Calculated properties

formula & system & method & remark & lowest segregation energy, referenced to a substitutional site in bulk WSi$_{2}$ (negative values favour segregation) [eV] \\
\hline
Ti_W at the coincidence interface of tetragonal WSi$_{2}$(110) with 3C-SiC(111) terminated by Si & one solute atom per 0.71 nm², matched at 4:9 surface cells, rotated by 0.2°, SiC strained by -1.7% and -2.5% & RPBE & not checked against measurements; an idealized interface, with no sites tried inside the SiC & -0.22 \\